Computed values

monoclinic Ta$_{2}$NiGe (P2$_{1}$/m) by HSE06 (remark: doubtful: it includes the strain energy of another functional's geometry) => heat of formation -0.4 eV atom⁻¹
monoclinic ScTi$_{7}$Mo$_{2}$Al$_{6}$ (C2) by PBEsol => heat of formation -0.4 eV atom⁻¹
trigonal Mg$_{7}$In$_{2}$ (P-31m) by MACE-MPA-0 (machine-learned potential) => heat of formation 0.0 eV atom⁻¹
HgZn3SeTe3 (R3m) by r2SCAN+SOC (remark: doubtful: it includes the strain energy of another functional's geometry) => heat of formation -0.5 eV atom⁻¹